Calculated properties

Task: estimate the PBEsol+DMFT result for MoSiB4 (P6/mmm).
Answer: maximum long-time d-shell magnetic moment in the paramagnetic phase 0.152 Bohr magnetons, instantaneous d-shell moment (maximum over sites) 1.734 Bohr magnetons and effective mass enhancement 1.078

Q: What does OFR2 give for VWRuC (P-6m2)?
A: The ΔEf is -0.24 eV/atom.

Task: estimate the r2SCAN result for C49 TiSi2 (Cmcm) (+3% uniaxial strain along [001]).
Answer: minimum optical phonon frequency ω_min at the Γ point (imaginary modes negative) 194.7 1/cm

Task: estimate the MS0 result for Mg3Cu2In (P4/mmm) (+0.75% biaxial strain in the (001) plane).
Answer: average volume per atom 17.5 Å^3/atom